{"compound": "AsSb2Te4", "space_group": "R-3m", "method": "r2SCAN+SOC", "computed VBM–CBM gap [eV]": 0.00}
{"compound": "SrPbPCl", "space_group": "Pmm2", "method": "rVV10", "computed minimum direct energy gap [eV]": 1.031}